amorphous InGaZnO4 of low density (5.53 g/cm³), O atom (bonded to 2 In and 1 Ga; to 3 In and 1 Zn without the defect; 2.13 Å from the defect) at an O vacancy (charge +2; the missing O was bonded to 3 In and 1 Ga; nearest metals In at 1.7 Å, Ga at 2.5 Å, In at 2.5 Å, In at 2.6 Å and Zn at 3.0 Å)
functional: r²SCAN
remark: such values missed their lab check; a learned potential made the glass; includes a lasting rearrangement of the glass
¹⁷O quadrupole coupling C_Q (eQV_zz/h): 2.16 MHz
EFG tensor asymmetry: 0.21